formula	space group	system	experimental value	functional	remark	result
trigonal Mg4Zn4Se7Te	P3m1	-	-	PET-OMat-S (machine-learned potential)	-	bulk modulus B 47 GPa
trigonal InAl3As2P2	P3m1	-1.5% uniaxial strain along [11-20]	-	DFT-LDA	-	volume per atom 22 Å³ per atom
cubic MnCo2Ge	Fm-3m	-	saturation moment per atom = 1.33 μB (bulk)	r2SCAN-L	-	magnetization M 1.3 μ_B/atom
Hf3Pt2FeAl3	P-62m	-	-	DFT (PBEsol)	without LO-TO splitting	highest phonon wavenumber at q = 0 (without LO–TO splitting) 322 cm^-1
MgHfN2	I41/amd	-	-	HSEsol	-	calculated lowest direct band-gap energy E_dir 1.689 eV
orthorhombic Sc2MnCuGe4	Amm2	-	-	DFT (PBEsol)	-	formation energy from the elements -0.5 eV/atom
tetragonal Ti2Fe2Ir2SnAl	P-4m2	-2% uniaxial strain along [110]	-	SCAN+rVV10	-	magnetization M 0.1 μ_B/atom
rhombohedral tetraphosphorus triselenide	R-3m	-	-	rev-vdW-DF2	-	formation energy from the elements 0.1 eV/atom